Task: estimate the r2SCAN on HSE06 geometries result for substitutional cobalt in cubic diamond (C) (charge 0, spin 1/2, about C2v symmetry, nucleus: C with 4 C at 1.54 to 1.55 Å, 2.99 Å from the atom with the most spin, mean of 4 alike) (remark: in a test radical the isotropic part was over 25% off the all-electron value).
Answer: ¹³C Fermi contact term a 5.72 MHz and axial component b of the carbon-13 hyperfine tensor (A∥ = a + 2b) 0.80 MHz